Calculated properties

| Compound | Symmetry | System | Theory | Remark | Result | expt. |
|---|---|---|---|---|---|---|
| AgBr | #63 | - | rev-vdW-DF2 | - | heat of formation -0.28 eV per atom | AgBr (Fm-3m): formation enthalpy = -100 kJ/mol (298 K) |
| Sr3Zn2Sn2 | Immm | (001) surface | DFT (r2SCAN) | on (001), N next to Sr, H to Sn | final-state energy for NH₃ dissociation onto adjacent sites (r2SCAN) -0.42 eV | - |
| CaMgMo2O8 | C2/m | - | hybrid DFT (HSE06) | - | net magnetization 0.00 μ_B/atom | - |
| ZrZnGa₂₂As₂₄ | #1 | - | DFT (r2SCAN) | - | incompressibility 71 GPa | - |